Computed values

[MS-PBEl] Sb2Sc4Se9 (#8): calculated smallest direct gap = 0.955 eV
[r²SCAN] CaGaLaPb (#38): density of states within about 0.2 eV of the Fermi level = 0.493 states/eV per atom, mean Fermi velocity = 3.376 10⁵ m/s, shear modulus (Hill average) = 28.99 GPa, Young's modulus (Hill average) = 72.49 GPa, Poisson's ratio (Hill average) = 0.250, longitudinal speed of sound in a polycrystal = 3.724 km/s